Simulation summary

Compound	Symmetry	Method	Mass density [g/cm3]	Energy relative to the most stable decomposition products [meV atom⁻¹]	E_coh [eV/atom]	DOS at the Fermi level [per eV per atom]
tetragonal Y2CuAg	No. 123	DFT-r2SCAN	6.51	12	4.02	0.55
ThSc2Mg	P4/mmm	DFT-r2SCAN	5.57	0	3.95	1.00